Calculations on B on As's site in InAl3As4 (P-43m) (an ordered alloy) with r2SCAN (remark: this charge state isn't settled) yield a Bader charge of the B atom (defect charge 0) of -1.99 e. Calculations on strontium-site boron (B_Sr) in Aurivillius-phase SrBi2Ta2O9 (Cmc2_1) with r2SCAN yield a Bader charge of the B atom (defect charge +1) of 2.39 e.